| formula | system | functional | remark | result |
|---|---|---|---|---|
| hexagonal GaN | point defect Os$_{\mathrm{Ga}}$, charge +3, spin 1, about C3v symmetry, nucleus: Ga with 4 N at 1.94 to 1.96 Å, 4.55 Å from the atom with the most spin, mean of 3 alike | DD-PBE0 on HSE06 geometries | the sign means little, as η is near 1 | quadrupole coupling eQVzz/h of ⁶⁹Ga -6.15 MHz |
| beta-Ga$_{2}$O$_{3}$ | point defect Re$_{\mathrm{Ga}}$, charge +3, spin 1/2, on the Ga site with 6 O at a mean 2.00 Å, about Cs symmetry, nucleus: Ga with 4 O at 1.81 to 1.92 Å, 3.42 Å from the atom with the most spin, mean of 2 alike | PBEsol on HSE06 geometries | - | quadrupole coupling eQVzz/h of ⁶⁹Ga 34.9 MHz; net spin on the atom (in its Voronoi cell) 0.009 electrons |